Computed values

r²SCAN run on In-Ga-Zn oxide (amorphous, 1:2:1 metal atomic ratio), Ga atom (bonded to 4 O; 3.40 Å from the defect) (the higher in shift of 2 such) at an O vacancy (charge +2; the missing O was bonded to 1 In, 1 Ga and 1 Zn; nearest metals Ga at 1.9 Å, Zn at 2.1 Å, In at 3.0 Å, In at 3.1 Å and In at 3.4 Å) (remark: not checked against measurements; a learned potential made the glass; the structure isn't a minimum in HSE06; includes a lasting rearrangement of the glass; without the cell's charged background, about 0.2 eV higher per unit of positive charge; with the core hole its sign may differ) finished: initial-state Ga 1s binding-energy shift (relative to its element's mean in the defect-free film) = 0.53 eV, initial-state Ga 1s binding-energy shift (relative to the same atom without the defect) = 0.58 eV